| Formula | Symmetry | System | Theory | Theoretical smallest direct gap [eV] | experimental value |
|---|---|---|---|---|---|
| alpha-gallium oxide | R-3c, no. 167 | - | TASK | 4.956 | smallest direct gap 5.32 eV (corundum) |
| aluminum tin tungsten oxide (Al₂SnWO₈) | Cm, no. 8 | strained +1.12% in shear between [100] and [010] | DFT-PBE | 2.077 | - |
| Pb3ZrTi2O9 | P4mm | +2.4% biaxial strain in the (100) plane | DFT-PBE | 2.798 | - |
| SiSSe | P1 | - | DFT-PBEsol | 2.586 | - |